[HISS] nitrogen substituting for oxygen in amorphous indium gallium zinc oxide (In:Ga:Zn = 3:2:1), O site, original bond lengths Ga–O 1.91 Å, In–O 2.17 and 2.21 Å, Zn–O 2.24 Å (remark: a learned potential made the glass; not checked against measurements, and a related check on crystals missed; a single hole may be bound too weakly; one site in one model): (+/0) level's depth below the conduction band minimum = 1.63 eV, (0/-) level's depth below the conduction band minimum = 1.37 eV, (+/0) level relative to the valence band maximum = 1.73 eV, (0/-) level relative to the valence band maximum = 1.99 eV
[r²SCAN on r²SCAN+rVV10 geometries] hydroxylated m-HfO₂(001) at a bridging OH coverage of 7.6 nm⁻², N atom (in C6H16HfN2; bonded to 2 C and Hf, and to Hf of the surface) of the adsorbed product of the step O-H* + O-Hf(NEtMe)3* → (O)2Hf(NEtMe)2* + HNEtMe (earlier: Hf(NEtMe)4 binds at O-H and loses NEtMe as HNEtMe), areal coverage of 0.95 per square nanometer (remark: the product may have lower forms): N Bader charge (ground state) = -1.29 e, Bader charge on core-ionised N, counting the hole's positive charge = -1.21 e, Bader electrons gained by the adsorbate upon core-hole creation (overestimates the charge transfer) = 0.24
[LDA] polar orthorhombic (Pca21) HfO2 with Ca on 3.12% of the cation sites and compensating vacancies on 1.56% of the O sites, (111) film at +1% biaxial strain, one quasi-random Hf31CaO63 cell, uniform polarization reversal with the polar and spacer layers swapping roles (remark: not checked against measurements): end-point energy difference of the switching path (final minus initial) at fixed dopant arrangement = 16.1 meV per formula unit, spontaneous polarisation along c, taken as half the switched charge = 51.0 μC cm⁻²
[PBEsol on HSE06 geometries] α-quartz O₂Si, carbon–vacancy defect pair (C(Si)–V(O)), charge -1, spin 1/2, about C1 symmetry, nucleus: Si with 5 O at 1.64 to 1.88 Å, 2.79 Å from the atom with the most spin (remark: the isotropic part lacks core polarization): ²⁹Si isotropic hyperfine coupling constant = -91.1 MHz, anisotropic HF interaction constant b for ²⁹Si (defined by A∥ = a + 2b) = -4.10 MHz
[B3LYP-D4/C-PCM] first transition state in the aqueous cleavage of the Ge-Ge bond of Ge(GeH3)(OH)2-GeH3 (a cluster model of germanium) by HF with H3O⁺, 3 further explicit waters, etchant at 1 mol/L, its parts already together, associative path; at this point: Ge-F forms and 2 H transfers: internuclear distance of the scissile Ge–Ge bond to the leaving group = 2.437 Å, imaginary frequency magnitude = 126 1/cm, Ge-F distance (forming bond) = 2.227 Å, entering group–reaction centre–leaving group angle = 84 deg
[r²SCAN-D4/SMD//B3LYP-D4 with 12 explicit outer waters] the aqueous equilibrium [NbO(OH)4(H2O)]⁻ + C3H4O4 ⇌ [NbO(C3H2O4)(OH)2(H2O)]⁻ + 2 H2O, ligand, in any protonation state: malonate (remark: not checked against measurements, and ωB97M-V/SMD's mean absolute error on binding constants is 1.8 log units): base-10 logarithm of the equilibrium constant at 25 °C = 8.9
[RPBE-D3//r²SCAN+rVV10] TiCl4 adsorbed on Ge(100)-(2×1), with one SH and one H on each dimer, and every SH on the same side of the row, coverage 0.78 per nm², intact (remark: not checked against measurements): E_ads (negative for stable adsorption) = -0.36 eV
[PBE0-D3(BJ)/SMD//B3LYP-D4] aqueous oxidation of the Si-Si bond of SiF-Si at a corner of a ten-atom cage cut from silicon and capped with H, as on a (111) face (a cluster model of silicon) by HO2⁻, 3 addl. explicit H2O, 1 M etchant, alt. path (not lowest found), stepwise oxidation (remark: this method missed its lab check): Gibbs free energy of activation ΔG‡ at 25 °C for the greatest climb from the reactants or any previously reached minimum = 73.1 kJ mol⁻¹
[HSE06-D3(BJ)//r²SCAN+rVV10] amorphous Al2O3 with 7.2 OH per nm², reaction O-H* + MoCl5 → O-MoCl4* + HCl at a full inhibitor layer of acetylacetone (enol) (bound by Hacac + OH* → C5H7O2* + H2O; 3.6 per nm²), 1.11 nm² cell (remark: not checked against measurements; a surface atom is drawn up, over an unknown barrier; one patch of a glass that a learned potential made; the slab has a lower form): ΔE_rxn (separated reactants → adsorbed products) = -0.61 eV, reaction energy between isolated reactants and isolated products = -0.27 eV
[r²SCAN+rVV10] Si(111), with one H on each top Si atom, etch step (*Si)GeF3 + HCl(g) → *SiH + GeClF3(g) (HCl breaking the last Ge-Si back bond), 1.15 nm² cell: Ge-Cl distance at the transition state (a bond that the reaction forms) = 2.43 Å, Si-H distance at the transition state (a bond that the reaction forms) = 1.78 Å, scissile Cl–H bond length in the transition structure = 1.76 Å, scissile Ge–Si bond length in the transition structure = 2.65 Å, TS imag. freq. (lower limit) = 850 1/cm
[PBEsol on r²SCAN geometries] extra Zn atom in organosilicate glass (SiCOH) with CH₂ as a quarter of its bridges, EF = Eg/2 above the VBM (remark: not checked against measurements; the glass is a bond-switching model; no lower charge was tried): stable charge state q = 0.00 e
[r²SCAN] interstitial B solute at the symmetric tilt grain boundary of C11b MoSi₂ with boundary plane (112) and tilt axis [1-10], best interstitial site found, one segregated atom per 0.82 nm² of boundary plane (remark: not checked against measurements): segregation energy referenced to an interstitial site in bulk MoSi₂ (negative values favor segregation) = -1.72 eV